Q: What does DFT-HSE06 give for neutral Se(S) in Pb3CdSSe3 (space group P1) (32-atom cell)?
A: The theoretical widest DOS gap near the Fermi level EF is 1.226 eV and the theoretical energy separation between the highest filled and lowest empty states is 1.226 eV.

Q: What does DFT-HSE06 give for a neutral Te-on-Sn antisite in SrSn2Te3 (space group P-3m1) (24-atom cell)?
A: The theoretical widest DOS gap near the Fermi level EF is 0.245 eV and the theoretical energy separation between the highest filled and lowest empty states is 0.000 eV.